{"formula": "LiAgSe", "sg": "P63/mmc", "xc": "r²SCAN with spin-orbit coupling", "E_inv (r2SCAN, negative for inverted bands) [eV]": 0.34}
{"formula": "V8Pt13O42", "sg": "C2/m, No. 12", "xc": "r²SCAN+U", "remark": "the magnetic order is undecided", "magnetization M [μ_B/atom]": 0.1}
{"formula": "Ca2N", "sg": "R-3m, No. 166", "xc": "phonons alone in r²SCAN, at 300 K", "mean free path of conduction electrons at room temperature with the r2SCAN meta-GGA [nm]": 34.1}
{"formula": "GaYLuSbO7", "sg": "C2/c, No. 15", "case": "wavelength: 248, thickness: 2000, diameter: 50, bias: 3, gap: HSE06, bands: semilocal, hole mobility: 2.5", "xc": "a device simulation on DFT inputs", "remark": "with an input set by hand", "μp in the photodiode [cm2/V·s]": 2.5}
{"formula": "Be3Zn2Si5N10", "sg": "Pna21, No. 33", "xc": "HSE06 hybrid DFT", "ΔHf [eV/atom]": -1.1}
{"formula": "Mo2CuNaN4", "sg": "R-3m, No. 166", "xc": "r²SCAN+rVV10", "remark": "the magnetic order is undecided", "largest site-resolved magnetic moment [Bohr magnetons]": 0.21, "saturation magnetic polarisation Js [T]": 0.05, "absolute spin polarisation at the Fermi level [%]": 9, "FM stabilisation energy against the most favourable competing order [meV per magnetic atom]": 3}
{"formula": "MgGe4Se2", "sg": "R-3m", "xc": "r²SCAN+rVV10", "magnetization M [μ_B/atom]": 0.0}
{"formula": "CoFeSi2(021) surface", "sg": "P21, No. 4", "xc": "r2SCAN meta-GGA", "γ_surf [J m⁻²]": 2.2}